compound, symmetry, functional, surface formation energy calculated within the random-phase approximation (RPA) [J m-2]
Ti₂CH, No. 166, "RPA on RPBE's orbitals, for r2SCAN's lowest face", 1.49
InSb, -, "RPA on RPBE's orbitals, for r2SCAN+rVV10's lowest face", 0.55